According to r2SCAN+rVV10, a single In atom adsorbed on Ag(100) has an adatom–Ag bond length (shortest) at the most stable site of 2.82 Å, a height above the topmost atom of the clean surface at the most stable adsorption site of 1.91 Å, a net atomic charge from Bader analysis at the most stable site of 0.34 e and an absolute Hirshfeld spin moment of the adatom at its most stable site of 0.00 μB.